formula	space group	theory	remark	result
zinc dibromide	I4$_1$/acd	rev-vdW-DF2	not checked against measurements	harmonic formation free energy at 200 °C relative to solid Zn and gaseous Br$_2$ at 1 bar -0.824 eV/atom; harmonic formation free energy at 300 °C relative to solid Zn and gaseous Br$_2$ at 1 bar -0.773 eV/atom; harmonic formation free energy at 400 °C relative to solid Zn and gaseous Br$_2$ at 1 bar -0.723 eV/atom
tetragonal palladium monoxide	-	rev-vdW-DF2	not checked against measurements; counts from a falsely ferromagnetic state of an element	harmonic formation free energy at 200 °C relative to solid Pd and gaseous O$_2$ at 1 bar -0.309 eV/atom; harmonic formation free energy at 300 °C relative to solid Pd and gaseous O$_2$ at 1 bar -0.260 eV/atom; harmonic formation free energy at 400 °C relative to solid Pd and gaseous O$_2$ at 1 bar -0.212 eV/atom
AlPt$_3$	P4/mbm	r2SCAN+rVV10//rev-vdW-DF2	not checked against measurements	formation free energy at 200 °C including harmonic vibrational contributions -0.718 eV/atom; formation free energy at 300 °C including harmonic vibrational contributions -0.716 eV/atom; formation free energy at 400 °C including harmonic vibrational contributions -0.714 eV/atom
D019 trititanium aluminide	-	rev-vdW-DF2	not checked against measurements	formation free energy at 200 °C including harmonic vibrational contributions -0.262 eV/atom; formation free energy at 300 °C including harmonic vibrational contributions -0.257 eV/atom; formation free energy at 400 °C including harmonic vibrational contributions -0.253 eV/atom
nickel nitride	P6$_3$22	rev-vdW-DF2	not checked against measurements	harmonic formation free energy at 200 °C relative to solid Ni and gaseous N$_2$ at 1 bar 0.079 eV/atom; harmonic formation free energy at 300 °C relative to solid Ni and gaseous N$_2$ at 1 bar 0.099 eV/atom; harmonic formation free energy at 400 °C relative to solid Ni and gaseous N$_2$ at 1 bar 0.119 eV/atom
niobium pentaiodide	P-1	r2SCAN+rVV10//rev-vdW-DF2	not checked against measurements; has imaginary modes	harmonic formation free energy at 200 °C relative to solid Nb and gaseous I2 at 1 bar -0.537 eV/atom; harmonic formation free energy at 300 °C relative to solid Nb and gaseous I2 at 1 bar -0.474 eV/atom; harmonic formation free energy at 400 °C relative to solid Nb and gaseous I2 at 1 bar -0.413 eV/atom
Ni3Si2	Cmcm	RPBE//rev-vdW-DF2	not checked against measurements	formation free energy at 200 °C including harmonic vibrational contributions -0.503 eV/atom; formation free energy at 300 °C including harmonic vibrational contributions -0.506 eV/atom; formation free energy at 400 °C including harmonic vibrational contributions -0.508 eV/atom
orthorhombic platinum hexafluoride	Pnma	r2SCAN+rVV10//rev-vdW-DF2	not checked against measurements; open d shells are described poorly without a U	harmonic formation free energy at 200 °C relative to solid Pt and gaseous F$_2$ at 1 bar -0.918 eV/atom; harmonic formation free energy at 300 °C relative to solid Pt and gaseous F$_2$ at 1 bar -0.855 eV/atom; harmonic formation free energy at 400 °C relative to solid Pt and gaseous F$_2$ at 1 bar -0.792 eV/atom
alpha-molybdenum(II) chloride	-	RPBE//rev-vdW-DF2	not checked against measurements	harmonic formation free energy at 200 °C relative to solid Mo and gaseous Cl$_2$ at 1 bar -0.619 eV/atom; harmonic formation free energy at 300 °C relative to solid Mo and gaseous Cl$_2$ at 1 bar -0.564 eV/atom; harmonic formation free energy at 400 °C relative to solid Mo and gaseous Cl$_2$ at 1 bar -0.510 eV/atom
Pd$_2$B	Pnnm	RPBE//rev-vdW-DF2	not checked against measurements; counts from a falsely ferromagnetic state of an element	formation free energy at 200 °C including harmonic vibrational contributions -0.302 eV/atom; formation free energy at 300 °C including harmonic vibrational contributions -0.305 eV/atom; formation free energy at 400 °C including harmonic vibrational contributions -0.309 eV/atom
aluminum trichloride	C2/m	RPBE//rev-vdW-DF2	not checked against measurements	harmonic formation free energy at 200 °C relative to solid Al and gaseous Cl$_2$ at 1 bar -1.102 eV/atom; harmonic formation free energy at 300 °C relative to solid Al and gaseous Cl$_2$ at 1 bar -1.039 eV/atom; harmonic formation free energy at 400 °C relative to solid Al and gaseous Cl$_2$ at 1 bar -0.977 eV/atom
L10 ZnNi	-	rev-vdW-DF2	not checked against measurements	formation free energy at 200 °C including harmonic vibrational contributions -0.243 eV/atom; formation free energy at 300 °C including harmonic vibrational contributions -0.239 eV/atom; formation free energy at 400 °C including harmonic vibrational contributions -0.235 eV/atom
heptascandium decachloride	C2/m	optB88-vdW//rev-vdW-DF2	not checked against measurements; has imaginary modes; open d shells are described poorly without a U	harmonic formation free energy at 200 °C relative to solid Sc and gaseous Cl$_2$ at 1 bar -1.712 eV/atom; harmonic formation free energy at 300 °C relative to solid Sc and gaseous Cl$_2$ at 1 bar -1.665 eV/atom; harmonic formation free energy at 400 °C relative to solid Sc and gaseous Cl$_2$ at 1 bar -1.618 eV/atom
rock-salt zirconium monocarbide	-	rev-vdW-DF2	not checked against measurements	formation free energy at 200 °C including harmonic vibrational contributions -0.959 eV/atom; formation free energy at 300 °C including harmonic vibrational contributions -0.955 eV/atom; formation free energy at 400 °C including harmonic vibrational contributions -0.951 eV/atom
niobium tetrabromide	C2/m	optB88-vdW//rev-vdW-DF2	not checked against measurements	harmonic formation free energy at 200 °C relative to solid Nb and gaseous Br$_2$ at 1 bar -0.915 eV/atom; harmonic formation free energy at 300 °C relative to solid Nb and gaseous Br$_2$ at 1 bar -0.851 eV/atom; harmonic formation free energy at 400 °C relative to solid Nb and gaseous Br$_2$ at 1 bar -0.788 eV/atom
MoI3	P63/mcm	rev-vdW-DF2	not checked against measurements; has imaginary modes; open d shells are described poorly without a U	harmonic formation free energy at 200 °C relative to solid Mo and gaseous I2 at 1 bar -0.186 eV/atom; harmonic formation free energy at 300 °C relative to solid Mo and gaseous I2 at 1 bar -0.129 eV/atom; harmonic formation free energy at 400 °C relative to solid Mo and gaseous I2 at 1 bar -0.072 eV/atom
C49 HfSi2	Cmcm	r2SCAN+rVV10//rev-vdW-DF2	not checked against measurements	formation free energy at 200 °C including harmonic vibrational contributions -0.582 eV/atom; formation free energy at 300 °C including harmonic vibrational contributions -0.580 eV/atom; formation free energy at 400 °C including harmonic vibrational contributions -0.578 eV/atom
rutile-type rhodium dioxide	-	optB88-vdW//rev-vdW-DF2	not checked against measurements; open d shells are described poorly without a U	harmonic formation free energy at 200 °C relative to solid Rh and gaseous O$_2$ at 1 bar -0.689 eV/atom; harmonic formation free energy at 300 °C relative to solid Rh and gaseous O$_2$ at 1 bar -0.624 eV/atom; harmonic formation free energy at 400 °C relative to solid Rh and gaseous O$_2$ at 1 bar -0.560 eV/atom
Pd$_7$P$_3$	R-3	rev-vdW-DF2	not checked against measurements; counts from a falsely ferromagnetic state of an element	harmonic Gibbs free energy of formation at 200 °C from solid Pd and black phosphorus -0.480 eV/atom; harmonic Gibbs free energy of formation at 300 °C from solid Pd and black phosphorus -0.484 eV/atom; harmonic Gibbs free energy of formation at 400 °C from solid Pd and black phosphorus -0.488 eV/atom
cubic nickel diphosphide	-	RPBE//rev-vdW-DF2	not checked against measurements	harmonic Gibbs free energy of formation at 200 °C from solid Ni and black phosphorus -0.345 eV/atom; harmonic Gibbs free energy of formation at 300 °C from solid Ni and black phosphorus -0.339 eV/atom; harmonic Gibbs free energy of formation at 400 °C from solid Ni and black phosphorus -0.334 eV/atom
Zr5Al4	P63/mcm	RPBE//rev-vdW-DF2	not checked against measurements	formation free energy at 200 °C including harmonic vibrational contributions -0.399 eV/atom; formation free energy at 300 °C including harmonic vibrational contributions -0.395 eV/atom; formation free energy at 400 °C including harmonic vibrational contributions -0.391 eV/atom
tetragonal Nb$_3$Si	-	RPBE//rev-vdW-DF2	not checked against measurements	formation free energy at 200 °C including harmonic vibrational contributions -0.421 eV/atom; formation free energy at 300 °C including harmonic vibrational contributions -0.416 eV/atom; formation free energy at 400 °C including harmonic vibrational contributions -0.411 eV/atom
W2C	Pbcn	rev-vdW-DF2	not checked against measurements	formation free energy at 200 °C including harmonic vibrational contributions -0.089 eV/atom; formation free energy at 300 °C including harmonic vibrational contributions -0.092 eV/atom; formation free energy at 400 °C including harmonic vibrational contributions -0.094 eV/atom
Ru$_2$B$_3$	P6$_3$/mmc	RPBE//rev-vdW-DF2	not checked against measurements	formation free energy at 200 °C including harmonic vibrational contributions -0.338 eV/atom; formation free energy at 300 °C including harmonic vibrational contributions -0.338 eV/atom; formation free energy at 400 °C including harmonic vibrational contributions -0.338 eV/atom
niobium triiodide	P6$_3$/mcm	rev-vdW-DF2	not checked against measurements; has imaginary modes; open d shells are described poorly without a U	harmonic formation free energy at 200 °C relative to solid Nb and gaseous I2 at 1 bar -0.441 eV/atom; harmonic formation free energy at 300 °C relative to solid Nb and gaseous I2 at 1 bar -0.383 eV/atom; harmonic formation free energy at 400 °C relative to solid Nb and gaseous I2 at 1 bar -0.326 eV/atom
molybdenum tetraiodide	Cmc2$_1$	rev-vdW-DF2	not checked against measurements; open d shells are described poorly without a U	harmonic formation free energy at 200 °C relative to solid Mo and gaseous I2 at 1 bar -0.157 eV/atom; harmonic formation free energy at 300 °C relative to solid Mo and gaseous I2 at 1 bar -0.094 eV/atom; harmonic formation free energy at 400 °C relative to solid Mo and gaseous I2 at 1 bar -0.032 eV/atom
MoSi2-type ZnTi$_2$	-	rev-vdW-DF2	not checked against measurements	formation free energy at 200 °C including harmonic vibrational contributions -0.151 eV/atom; formation free energy at 300 °C including harmonic vibrational contributions -0.148 eV/atom; formation free energy at 400 °C including harmonic vibrational contributions -0.146 eV/atom
HfBr4	C2/c	optB88-vdW//rev-vdW-DF2	not checked against measurements; has imaginary modes	harmonic formation free energy at 200 °C relative to solid Hf and gaseous Br$_2$ at 1 bar -1.416 eV/atom; harmonic formation free energy at 300 °C relative to solid Hf and gaseous Br$_2$ at 1 bar -1.356 eV/atom; harmonic formation free energy at 400 °C relative to solid Hf and gaseous Br$_2$ at 1 bar -1.296 eV/atom
C54 titanium disilicide	-	rev-vdW-DF2	not checked against measurements	formation free energy at 200 °C including harmonic vibrational contributions -0.529 eV/atom; formation free energy at 300 °C including harmonic vibrational contributions -0.527 eV/atom; formation free energy at 400 °C including harmonic vibrational contributions -0.526 eV/atom
zirconium monochloride	R-3m	optB88-vdW//rev-vdW-DF2	not checked against measurements; its phonons are doubtful	harmonic formation free energy at 200 °C relative to solid Zr and gaseous Cl$_2$ at 1 bar -1.263 eV/atom; harmonic formation free energy at 300 °C relative to solid Zr and gaseous Cl$_2$ at 1 bar -1.219 eV/atom; harmonic formation free energy at 400 °C relative to solid Zr and gaseous Cl$_2$ at 1 bar -1.174 eV/atom
ZrB12	Fm-3m	rev-vdW-DF2	not checked against measurements	formation free energy at 200 °C including harmonic vibrational contributions -0.242 eV/atom; formation free energy at 300 °C including harmonic vibrational contributions -0.244 eV/atom; formation free energy at 400 °C including harmonic vibrational contributions -0.245 eV/atom
FeB-type TiSi	Pnma	r2SCAN+rVV10//rev-vdW-DF2	not checked against measurements	formation free energy at 200 °C including harmonic vibrational contributions -0.801 eV/atom; formation free energy at 300 °C including harmonic vibrational contributions -0.796 eV/atom; formation free energy at 400 °C including harmonic vibrational contributions -0.791 eV/atom